Simulation summary

At the PBEsol level, Sr2HfZrO6 (I4/m) (remark: doubtful: it includes the strain energy of another functional's geometry) shows an energy of mixing from SrZrO3 and SrHfO3 in the I4/mcm structure of -0.021 meV/atom.